Computed values

At the DFT (PBEsol) level, the tantalum tungsten nitride TaW2N3 (R32, #155) shows a wavenumber of the lowest-lying optical phonon at the Brillouin zone centre (negative if imaginary) of 144.5 cm⁻¹. According to r2SCAN+rVV10, Li3Ag2Cu intermetallic (Amm2, #38) has an atomic volume of 15.0 Å³/atom. At the DFT-LDA level, CsAlTe2 (Immm) (at 8 GPa) shows an atomic volume of 29.0 Å³/atom. At the DFT (PBEsol) level, the lanthanum zirconium oxide La2Zr2O7 (C2/m, #12) (+3% biaxial strain in the (001) plane) (remark: doubtful) shows a hole effective mass (harmonic mean over directions) of 1.791 m0. According to SG4, the rubidium gold copper selenide Rb2AuCuSe2 (C2/m, #12) has a m_e* of 0.33 m0. According to MACE-MPA-0+D3(BJ) (machine-learned potential), PtSn2S3Se3 (P3m1, #156) (+1.6% biaxial strain in the (0001) plane) has an atomic volume of 23.0 Å³/atom. At the r2SCAN meta-GGA level, InB2N2Sb (P3m1, #156) (remark: doubtful: it includes the strain energy of another functional's geometry) shows a ΔE_f of 0.38 eV per atom. At the r2SCAN meta-GGA level, Sc2SiS (R-3m, #166) shows a ΔE_f of -1.43 eV per atom. At the PBEsol+DMFT level, Mn2STe (Pmc2_1, #26) (on the lattice of Mg2STe) shows a largest local d moment surviving at long times in the paramagnet of 4.456 Bohr magnetons and a largest instantaneous d-shell moment m_inst of 4.501 Bohr magnetons. According to DFT (PBEsol), the thallium palladium selenide Tl2PdSe2 (Immm, #71) has an atomic volume of 25.1 Å³/atom. At the r2SCAN+rVV10 level, C4Cl3CoO4Ge (R3, #146) (at 0.5 GPa) shows a m_e* of 2.20 m0. According to DFT (PBEsol), Co4Pd3Pt2 intermetallic (C2/m, #12) has a magnetic moment of 1.02 μB/atom.